(111)-oriented polar orthorhombic Hf0.5Zr0.5O2 (space group Pca2_1) between short-circuited (0001)-oriented ruthenium electrodes (6 cation planes thick, ordered alloy, hcp Ru strained to fit the film, abrupt single-domain model, polarization counted from cubic fluorite, with Ta in place of all the outermost cations and 1/2 O added for each outermost cation at its top interface, polarized away from the top interface) was studied in LDA on r2SCAN+rVV10 geometries (remark: not checked against measurements), where its normal component of the electric field within the film (negative if directed against the polarisation) equals 4.9 MV/cm. Within r2SCAN-D4//ωB97X-D3(BJ), the gas-phase ion-pair formation e⁻ + Ir(acac)(chd) → Ir(chd)⁺ + acac⁻ + e⁻ (acac: acetylacetonato, chd: 1,3-cyclohexadiene) (remark: not checked against measurements) is found to have a minimum energy thermochemically required for the reaction at 0 K of 8.62 eV. the reaction TaBr5* + Al* → TaBr4* + AlBr* on Al-terminated Al3Ta(110) was studied in harmonic transition-state theory on rev-vdW-DF2 (remark: this method missed its lab check on barriers; the surface itself rearranges; the saddle has no imaginary mode on a rigid slab; a lower path, on which other bonds change too, may exist; further bonds break past the saddle), where its base-10 logarithm of the per-site reverse rate constant in s⁻¹ at 300 °C and unit coverages equals -0.3. A Zn atom (bonded to 4 O; 3.99 Å from the defect) at an O vacancy holding one H (charge +1; as H on metal; the missing O was bonded to 2 In and 1 Ga; nearest metals In at 2.1 Å, In at 2.2 Å, Ga at 2.9 Å, Zn at 3.8 Å and Zn at 4.1 Å) in underdense amorphous InGaZnO4 of density 5.53 g/cm³ was studied in LAK on r2SCAN geometries (remark: such values missed their lab check; a learned potential made the glass), where its zinc-67 quadrupolar coupling C_Q equals -23.3 MHz.